{"formula": "phosphosilicate glass with one P to eight Si (modelled as Si32P4O74)", "case": "reaction P=O + HF → P(F)-OH of one molecule with one P=O bond, at one 1.46 Å bond picked as typical, with the attacked P bonded to 4 O, and the double bond's O to 1 P, in the product", "xc": "r2SCAN+rVV10", "remark": "the glass is a bond-switching model", "distance from the attacked P to the double bond's O [Å]": 1.60, "distance between the attacked P and the F of the molecule [angstrom]": 1.67, "distance between the F of the molecule and the transferred H [angstrom]": 2.09, "distance from the double bond's O to the transferred H [Å]": 0.97}
{"formula": "borophosphosilicate glass with a 3:2:14 molar ratio of boron to phosphorus to silicon (model composition Si28B6P4O75)", "case": "reaction P=O + H2O → P(OH)-OH of one molecule with one P=O bond, at one 1.45 Å bond picked as typical, with the attacked P bonded to O at 1.45, O at 1.57, O at 1.57 and O at 1.58 Å, and the double bond's O to P at 1.45 Å, the 1st of 2 such, in the product", "xc": "r2SCAN+rVV10", "remark": "the glass is a bond-switching model", "distance from the attacked P to the double bond's O [Å]": 1.62, "distance between the attacked P and the O of the molecule [angstrom]": 1.63, "distance between the O of the molecule and the transferred H [angstrom]": 2.00, "distance from the double bond's O to the transferred H [Å]": 0.97}